First-principles data

compound  space group  system  theory  remark  result
diamond cubic silicon  Fd3̄m, cubic  Se_Si-Hᵢ associate, net magnetization 0 μB (q = +1), 1 μB (q = 0)  HISS  depends on the cell's size; such values missed their lab check  Franck–Condon energy EFC in final charge state +1, from the ground-state geometry of initial charge state 0 0.03 eV; SHR in charge state +1, from the geometry of charge state 0 1.2; effective phonon energy at charge +1, +1/0 configuration coordinate 26 meV; Franck–Condon energy EFC in final charge state 0, from the ground-state geometry of initial charge state +1 0.03 eV; SHR in charge state 0, from the geometry of charge state +1 1.1; effective phonon energy at charge 0, +1/0 configuration coordinate 24 meV
reaction Mo(OH)* → Mo* + OH* on Si-terminated tetragonal MoSi₂(112)  -  -  RPBE//rev-vdW-DF2  the saddle is mainly another motion than the bond's breaking  transition-state energy relative to the adsorbed reactant 1.48 eV
zinc-blende Al₀.₆₇Sc₀.₃₃N doped with 6.25% Mg on the cation sublattice and compensated by 2.08% vacancies on the N sublattice  -  no applied stress, one SQS realization with cell contents Al₂₉Sc₁₆Mg₃N₄₇  r2SCAN+rVV10  not checked against measurements  total energy difference with respect to the wurtzite phase 131.7 meV per formula unit
SiO₂(101) surface in the α-cristobalite phase with a silanol number of 4.9 OH/nm² (single silanols)  -  etch step (*NH)SiF3 + H2O(g) → *NH2 + SiF3(OH)(g) (H2O breaking the last Si-N back bond), A_cell = 1.63 nm²  HSE06-D3(BJ)//r2SCAN+rVV10 with a ωB97M-V cluster correction  r2SCAN+rVV10 missed its lab check on barriers  energy barrier from the adsorbed reactants to the transition state 1.47 eV; TS energy relative to isolated reactants 0.69 eV; reverse activation energy relative to the adsorbed products 1.73 eV
surface reaction SiH₄_ads + F_ads → SiH₃_ads + HF_ads on Si-terminated tetragonal WSi₂(112)  -  -  RPBE//rev-vdW-DF2  not checked against measurements  reaction energy at infinite separation of the adsorbed species 0.84 eV
acetone adsorbed on bare Ir(111)  -  coverage 0.98 per nm², intact  vdW-DF2  the same calculation in r2SCAN+rVV10 missed its lab check  energy of adsorption, negative when adsorption is favorable -0.50 eV
monoclinic (P21/c) Hf0.5Zr0.5O2 with La on 6.25% of the cation sites and compensating vacancies on 1.56% of the O sites  -  clamped to the polar phase's (001) plane at -3% biaxial strain, in its own lowest orientation, one quasi-random Hf15Zr15La2O63 cell  HSE06 on r2SCAN+rVV10 geometries  not checked against measurements  calculated bandgap energy (counting any defect levels) 5.13 eV
α-quartz germania  P3₁21, trigonal  Asᵢ defect, in the lowest-energy configuration along its migration path  HSE06  a rival form or path lies close; not checked against measurements  minimum principal component of the elastic dipole tensor, charge state +3, Fermi level at the valence band maximum (positive for expansion) -2.4 eV; elastic dipole tensor, middle principal component, q = +3, EF at VBM, positive if the defect expands the lattice -1.2 eV; elastic dipole tensor, max. principal value (q = +3, EF at VBM, > 0 for expansion) 7.3 eV
aqueous-phase ligand exchange [Ni(H₂O)₆]²⁺ + H₂NSO₃⁻ → [Ni(H₂NSO₃)(H₂O)₅]⁺ + H₂O  -  ligand, in any protonation state: sulfamate  ωB97M-V/SMD//B3LYP-D4 with 12 explicit outer waters  this method missed its lab check; the method's mean absolute error on like measurements is 1.8 log units  log₁₀ K_bind (25 °C) 2.6; standard Gibbs free energy of reaction at 25 °C -14.9 kJ mol⁻¹
vapor-phase ligand metathesis of MoO₂Cl₂ with BH₃ giving MoH(O)₂Cl and BH₂Cl  -  -  PBE0-D3(BJ)//ωB97X-D3(BJ)  not checked against measurements  heat of reaction ΔH at 298 K 28.2 kJ mol⁻¹
amorphous In-Ga-Zn-O (In:Ga:Zn = 1:1:2)  -  O atom (neighbours Ga at 1.86 Å (which has 4 O), Zn at 1.99 Å (4 O), In at 2.17 Å (4 O), Zn at 2.21 Å (5 O); 3.74 Å from the defect) at an O vacancy (charge 0; the missing O was bonded to 2 In and 2 Zn; nearest metals Zn at 1.7 Å, In at 1.8 Å, In at 2.5 Å, Zn at 2.6 Å and Zn at 3.5 Å)  r²SCAN  such values missed their lab check; a learned potential made the glass  ¹⁷O C_Q 3.84 MHz; ηQ 0.59
clean Co(0001)  -  ordered monolayer of the carboxylic acid C12H24O2 (R-COOH → RCOO* + ½ H2, R = undecyl), 5.44 × 10¹⁴ molecules/cm², 2 per cell  rev-vdW-DF2  this kind of calculation missed its lab check  molecular layer thickness, taken as the vertical distance from the uncoated surface's top atom to the layer's top atom, H not counted 15.8 Å
CH₃CH₂CH₃ on N-terminated ε-TaN(101̄1)  -  -  detailed balance with unit sticking on optB88-vdW//rev-vdW-DF2  the same calculation in rev-vdW-DF2 missed its lab check on binding energies  desorption rate constant at 200 °C, log10(k/s⁻¹) 8.5; desorption rate constant at 300 °C, log10(k/s⁻¹) 9.7; desorption rate constant at 400 °C, log10(k/s⁻¹) 10.5
C  Fd-3m  interstitial Fe, charge -2, no free-carrier scattering, 1e20 defects/cm³, 300 K, relaxation-time approximation  PBEsol (partly with r2SCAN force constants) + T-matrix and Boltzmann transport  the same calculation in r2SCAN missed its lab check on dopants that give free carriers; from a small supercell, whose images affect the defect strongly  cut-off frequency below which phonon modes account for 50% of the lattice heat conduction 3.7 THz; phonon mean free path at 50% cumulative thermal conductivity 2000 nm
gaseous Zn(NH2)2  -  name: diamidozinc  ωB97M-V without VV10//ωB97X-D3(BJ)  not checked against measurements  rotationally averaged electronic polarisability in the static limit 6.62 Å³
ferroelectric LiTaO3  R3c  N on O's site, with the pure elements as reservoirs  r2SCAN with HSE06 band edges  not checked against measurements  formation energy ΔEf with the Fermi level at the center of the bandgap 4.79 eV; lowest-formation-energy charge state at midgap -1 e
1T-hafnium disulphide  P3̄m1, trigonal  Ta_Hf defect  DD-RSH-CAM  a charge may not be stable; this method missed its lab check on levels  emission FWHM at 300 K for hole capture in charge state 0 0.33 eV
amorphous In-Ga-Zn-O (In:Ga:Zn = 3:1:2)  -  O atom (bonded to 4 In; 3.14 Å from the defect) at an O vacancy holding two H (charge +2; as one H on metal and a hydroxyl; the missing O was bonded to 2 In, 1 Ga and 1 Zn; nearest metals In at 2.0 Å, In at 2.2 Å, Ga at 2.2 Å, Zn at 2.9 Å and Ga at 3.4 Å)  LAK on r2SCAN geometries  such values missed their lab check; a learned potential made the glass  ¹⁷O C_Q -1.56 MHz
clean Mo(110)  -  GaCl3 adsorbed on a full inhibitor layer of aniline (bound by aniline → C6H6N* + ½ H2; 2.6 per nm²), in-plane cell area 1.54 nm²  r2SCAN+rVV10  -  smallest separation between an Cl atom of the molecule and an H atom of an inhibitor 2.54 Å; smallest separation between an Ga atom of the molecule and an C atom of an inhibitor 2.06 Å; precursor Ga height relative to the top of the undisturbed layer (highest heavy atom) 2.0 Å; sum of the Bader net atomic charges over the adsorbed molecule -0.31 e
gaseous Pd(OH)⁺  -  triplet, cation of: hydroxopalladium  PBE0-D3(BJ)//ωB97X-D3(BJ)  the singlet is spin-contaminated, so the true gap is probably about twice this  Eel(S = 0) − Eel(S = 1) 0.21 eV
N₂ molecule at an interstitial site in amorphous InGaZnO with an In:Ga:Zn ratio of 1:2:1  -  charge 0, as an N2 molecule, with N bonded to no metal, and N bonded to Zn at 2.46 Å  r²SCAN  a learned potential made the glass  N–N bond distance 1.094 Å; harmonic wavenumber of the highest localised defect vibration (host immobilised) 2391 cm-1; average Bader effective charge of the N in question -0.03 e
amorphous-phase InGaZnO₄  -  In atom (with a share of the trapped electrons; neighbours O at 2.11, 2.16 and 2.34 Å; nearest metal Ga at 2.62 Å; 1.58 Å from the defect) at an O vacancy (charge 0; the missing O was bonded to 1 In, 1 Ga and 1 Zn; nearest metals In at 1.6 Å, Ga at 1.6 Å, Zn at 2.7 Å, Zn at 3.1 Å and Ga at 3.4 Å)  r²SCAN  such values missed their lab check, which had only other elements; a learned potential made the glass; the sign means little, as η is near 1  ¹¹⁵In quadrupole coupling C_Q (eQV_zz/h) 406 MHz; ηQ 0.95
aqueous cleavage of the Ga-O bond of Ga(OH)2(H2O)-OZn(OH)(H2O)2 (a cluster model of an oxide of In, Ga, Zn or Sn, such as IGZO or ITO) by HF2⁻  -  explicit solvation by 3 further H2O, 1 mol dm⁻³ etchant, mechanism in which the metal first coordinates the new ligand  r2SCAN-D4/SMD//B3LYP-D4  this method missed its lab check; the change with temperature is unreliable; the metal has fewer neighbors than in many solids, so may react far more easily than its film; the metal may hold too few waters; ωB97M-V's barriers on metals are below measured ones; forms with a further bridge, which can be much lower, were left out  log10 of the Eyring rate constant per bond (s⁻¹) at 80 °C and 1 M etchant 8.5
clean C54-TiSi₂(001)  -  surface Si atom (bonded to 2 Si and 4 Ti, and to C of the adsorbate; level with the adsorbate-free surface's top heavy atom) beside intact adsorbed acetic acid, surface coverage 0.64 nm⁻²  RPBE ΔSCF on r2SCAN+rVV10 geometries  its lab check passed, but had no case like this; the thin slab distorts; the surface is metastable, as it has a lower form  Si 2p3/2 XPS peak position on a Fermi-referenced binding-energy scale calibrated with one measured line 99.37 eV; EB(Si 2p3/2) − EB(substrate Si 2p3/2) 0.29 eV